First-principles data

At the transition-state theory on r²SCAN+rVV10 (no better than guessing on published processes) level, the initial uptake of HfCl4 after the inhibitor acetic acid (100 Pa; a layer with a one-molecule gap in each cell wherever it stays) on bare Pt(111) vs. a-SiO2 (4.1 OH/nm²) (10 Pa precursor partial pressure) (remark: this method missed its lab check on sticking probabilities; first steps on ideal surfaces, not a film's selectivity; one patch of a glass that a learned potential made; the limits are for a further step that takes 1 s or no time; the slab has a lower form; this approach missed its lab check on selectivity; uptake on Pt(111) is rough; uptake on SiO2 may be too low) shows a lower limit of log_10[R_uptake(Pt(111))/R_uptake(SiO2)] at 250 °C of -2.1 and an upper bound on log10 of the uptake-rate ratio, Pt(111) to SiO2, at 250 °C of 0.2.